First-principles data

## monoclinic ZrO2, chlorine–fluorine complex (Cl(O)–F(i)), charge +1, spin 1/2, on the O site with 3 Zr at a mean 2.09 Å, about C1 symmetry, nucleus: Zr with 7 O at 2.04 to 2.36 Å and 1 Cl at 2.92 Å, 2.18 Å from the atom with the most spin
HSE06 results
remark: this charge is never the stable one; the isotropic part lacks core polarization
axial ⁹¹Zr hyperfine coupling b (A∥ = a + 2b): 0.48 MHz

## ZrHfO4 (Pc, No. 7), lanthanum–vacancy complex (LaHf–VO), polar orthorhombic phase, Hf and Zr in alternate (001) planes, charge +2, spin 1/2, on the O site with 2 Hf and 1 Zr at a mean 2.11 Å, about C1 symmetry, nucleus: Zr with 7 O at 2.03 to 2.28 Å, 2.28 Å from the atom with the most spin
r²SCAN on HSE06 geometries results
remark: the defect's images may have set the spin's place; the isotropic part lacks core polarization; in a test radical the isotropic part was over 25% off the all-electron value
axial ⁹¹Zr hyperfine coupling b (A∥ = a + 2b): -0.56 MHz